Simulation summary

The (110) surface of Na$_{15}$Pb$_{4}$ in I$\bar{4}$3d was studied in r2SCAN (remark: on the second side of (110), N next to Na, H to Pb), where its final-state energy for NH$_{3}$ dissociation onto adjacent sites (r2SCAN) equals -0.41 eV.